1. ordered MnCoGa₀.₅Al₁.₅ (C2/m), neutral V_{Mn} defect, μ_Mn at the Mn-rich limit: r2SCAN formation enthalpy 0.40 eV
2. Hf7Ge16SiO48 (P2): HSE06 formation enthalpy -2.27 eV per atom
3. LuSc₅WN₈(110) surface (Immm): r2SCAN E_surf 1.21 J/m2
4. RbSn₃₀MoSe₃₂ (P1): r²SCAN+rVV10 calculated E_g 0.76 eV
5. Ni₃AuN (Pm3̄m): OFR2 mass per unit volume 11.82 g cm⁻³, total DOS at the Fermi energy 0.94 per eV per atom
6. MnFeOsIr2 (I4mm): r2SCAN mass per unit volume 16.83 g cm⁻³, energy relative to competing phases 117 meV atom⁻¹, cohesion energy 6.20 eV per atom, total DOS at the Fermi energy 0.72 per eV per atom
7. ZrTe₂O₈ (P2): r2SCAN magnetic moment per atom 0.00 μ_B/atom
8. MgHg2Cd2Se5 (I-4m2), (001) surface: r²SCAN+rVV10 (remark: may be polar) E_surf 1.31 J/m2
9. K₂NaBiO₄ (P2/c): r²SCAN+rVV10 mass per unit volume 5.12 g cm⁻³, energy relative to competing phases -5 meV atom⁻¹, cohesion energy 3.63 eV per atom
10. BaV₁₀O₁₇ (C2/c): r²SCAN+U bulk modulus B_0 176 GPa
11. arsenic anhydride (Pnna): HSE06 magnetic moment per atom 0.00 μ_B/atom
12. RuIrTe4 (P21/c): r2SCAN mass per unit volume 9.89 g cm⁻³, cohesion energy 4.07 eV per atom, total DOS at the Fermi energy 0.65 per eV per atom